Computed values

At the PBEsol on HSE06 geometries level, the gallium-vacancy pair (Ga(As)–V(As)) in cubic gallium arsenide (charge +2, spin 1/2, about Cs symmetry, nucleus: As with 4 Ga at 2.43 to 2.46 Å, 4.02 Å from the atom with the most spin, mean of 2 alike) (remark: probably depends on the cell's size; rough, as it's sensitive to the k-mesh) shows an eQV_zz/h at the ⁷⁵As nucleus of -15.1 MHz.